At the HSE06 level, orthorhombic CaIn₂O₄ (space group Cmcm, No. 63) ((100)-plane biaxial strain: +1.5%) shows a largest Ca–ligand distance in the first coordination shell of 2.503 angstrom and a lattice strain Δd/d0 of the (100) planes of -0.776 %.
At the M11 level, hexagonal Mg₂ZnO₃ (space group P6̄m2, No. 187) shows a calculated direct band gap of 10.09 eV.
At the HSEsol level, monoclinic Ru₅Ge (space group P2/m, No. 10) shows a D(E) averaged from about 0.4 eV below to about 0.4 eV above EF of 0.734 states/eV per atom.
At the PBEsol level, orthorhombic LuBO₃ (space group Pmmn, No. 59) shows a theoretical density of 6.677 g/cm3, an average nearest-neighbor distance ⟨dNN⟩ of 1.505 angstrom, a lattice parameter along the a axis of 3.543 angstrom, a b of 5.233 angstrom, a lattice parameter c of 6.272 angstrom and an average Lu-site bond length (12 nearest neighbors) of 2.662 angstrom. Experiment gives LuBO3 (phase not stated) a density of 6.9 g/cm³.